crystal	space group	method	result
Rh8SnY3	R3m, no. 160	r2SCAN meta-GGA	electrons per atom (filled shells, Y 4d) 2.1; band centre from the Fermi level (filled shells, Y 4d) -2.47 eV; electrons per atom (filled shells, Rh 4d) 8.3; band centre from the Fermi level (filled shells, Rh 4d) -2.46 eV; electrons per atom (filled shells, Sn 5s) 1.4; band centre from the Fermi level (filled shells, Sn 5s) -7.59 eV
Y11Cu4In9	Cmmm	r2SCAN meta-GGA	electrons per atom (filled shells, Y 4d) 2.1; band centre from the Fermi level (filled shells, Y 4d) -2.00 eV; electrons per atom (filled shells, Cu 3d) 9.7; band centre from the Fermi level (filled shells, Cu 3d) -3.47 eV; electrons per atom (filled shells, In 5s) 1.1; band centre from the Fermi level (filled shells, In 5s) -5.89 eV